otherwise pristine AlN(11-20) surface, reaction Cl* + H* → HCl(g) (recombinative desorption) at two bonded surface atoms (Al-Cl and N-H), 1.07 nm² cell
functional: rev-vdW-DF2//r2SCAN+rVV10
remark: not checked against measurements
ΔE_rxn (to separated products): 2.46 eV

amorphous ZrSiO4, reaction Si-O + NH3 → Si-NH2 + H-O of one molecule with one Si-O bond, mean over 3 typical bonds
functional: rev-vdW-DF2 on r2SCAN+rVV10 geometries
remark: the same calculation in r2SCAN+rVV10 missed its lab check on reaction energies; a learned potential made the glass; the search is unsure in glasses with a metal
reaction energy relative to the gas-phase molecule and the pristine glass (negative = exothermic): 1.05 eV

decomposition CH₃NH* → CH₃* + NH* on θ-CuAl₂(101) with Al/Cu termination
functional: optB88-vdW//rev-vdW-DF2
remark: not checked against measurements
reaction energy with each species adsorbed separately: -0.45 eV

BHOC(CF₃)(CHC(CF₃)(O))(ads) → BOC(CF₃)(CHC(CF₃)(O))(ads) + H(ads) on Ir(100)
functional: optB88-vdW//rev-vdW-DF2
remark: not checked against measurements
reaction energy with each species adsorbed separately: -0.65 eV

amorphous SiOCN with 11% H (modelled as Si40O40N18C10H14), reaction Si-N + H2S → Si-SH + H-N of one molecule with one Si-N bond, at one 1.72 Å bond picked for a low transition state, with the attacked Si bonded to 1 O and 3 N, and the leaving N to 1 H and 2 Si at angles of 116° and 116° to the bond
functional: PBE0-D3(BJ) on r2SCAN+rVV10 geometries
remark: the same calculation in r2SCAN+rVV10 missed its lab check on reaction energies; the glass is a bond-switching model; the attacked bond doesn't fully break
reaction energy relative to the gas-phase molecule and the pristine glass (negative = exothermic): -0.15 eV

RhO₂(a) → RhO(a) + O(a) on the Rh(100) facet
functional: rev-vdW-DF2
remark: this method puts whole depositions too far uphill
reaction energy with each species adsorbed separately: 0.13 eV

amorphous La2Si2O7, reaction Si-O + HBr → Si-Br + H-O of one molecule with one Si-O bond, at one 1.66 Å bond picked for a low transition state, with the attacked Si bonded to 4 O, and the leaving O to 2 Si at an angle of 123° to the bond
functional: r2SCAN on r2SCAN+rVV10 geometries
remark: the same calculation in r2SCAN+rVV10 missed its lab check on reaction energies; a learned potential made the glass; other bonds change too; the search is unsure in glasses with a metal
reaction energy relative to the gas-phase molecule and the pristine glass (negative = exothermic): 0.76 eV

hydroxylated monoclinic HfO₂(-111), with 2.3 terminal OH and 2.3 bridging OH per nm², reaction O-H* + NbCl5 → O-NbCl4* + HCl (first ligand exchange), 1.31 nm² cell
functional: RPBE//r2SCAN+rVV10
remark: not checked against measurements; other bonds change too
E(adsorbed products before desorption) − E(separated reactants): -0.27 eV

elementary step *Al(CH₃)₃F + *WF₅ → *Al(CH₃)₂F + *W(CH₃)F₅ on the W(110) surface
functional: rev-vdW-DF2
remark: this method puts whole depositions too far uphill; a pose with a barely broken bond is lower; a bond is so stretched that an adsorbate may be little more than its pieces
reaction energy with each species adsorbed separately: 0.16 eV

reaction Al(hfac)(CH3)* → Al(hfac)* + CH3* on Al/Cu-terminated η2-CuAl(001) (axes b < c < a), hfac: hexafluoroacetylacetonate
functional: rev-vdW-DF2
remark: this method puts whole depositions too far uphill
reaction energy with each species adsorbed separately: 0.64 eV

decomposition of chemisorbed or physisorbed SiFI₂ to surface-bound SiFI and I on Si/Ti-terminated Ti₅Si₃(0001)
functional: optB88-vdW//rev-vdW-DF2
remark: not checked against measurements; the program warned about an electronic state
reaction energy with each species adsorbed separately: -1.42 eV

bare α-MoO3(010), ligand transfer O* + SOBr2 → O-SOBr* + Br*, which hands Br to a top Mo atom (originally bonded to 6 O), 1.29 nm² cell
functional: HSE06-D3(BJ)//r2SCAN+rVV10
remark: not checked against measurements; the ligand ends on another atom; the slab may be too thin
ΔE_rxn (separated reactants → product, most favourable site found): 0.61 eV

decomposition of chemisorbed or physisorbed AlH₃F to surface-bound AlH₂F and H on Al/Ru-terminated RuAl(110)
functional: r2SCAN+rVV10//rev-vdW-DF2
remark: this method puts whole depositions too far uphill; the slab's lower magnetic state isn't used
reaction energy with each species adsorbed separately: -1.15 eV

reaction HCHO* → HCO* + H* on Ru(0001) precovered with 1.3 hfac per nm², 1.59 nm² cell, hfac: hexafluoroacetylacetonate
functional: rev-vdW-DF2
remark: not checked against measurements
reaction energy with each species adsorbed separately: -0.37 eV

CH₃CH(CH₃)OH(a) → CH₃C(CH₃)OH(a) + H(a) on the Pt(111) facet
functional: rev-vdW-DF2
remark: not checked against measurements
reaction energy with each species adsorbed separately: -0.25 eV

β-Si₃N₄(0001) with surface group densities of 6.0 nm⁻² for NH₂ and 6.0 nm⁻² for NH, etch step (*N)2(*NH)Si(SH) + HCl(g) → (*N)2(*NH)SiCl + H2S(g) (HCl replacing SH), 1.50 nm² cell
functional: HSE06-D3(BJ)//r2SCAN+rVV10 with a CCSD(T) cluster correction
remark: not checked against measurements
energy of the separated products relative to the separated reactants: -0.33 eV
ΔE_rxn from isolated reactants to adsorbed products (before desorption): -0.63 eV
desorption energy of the gas-phase product: 0.30 eV